tetragonal Zr₄NbC₄ (I4/m, No. 87) | PET-OMat-S (machine-learned potential) | lowest zone-center optical phonon frequency (negative if imaginary): 194.9 cm⁻¹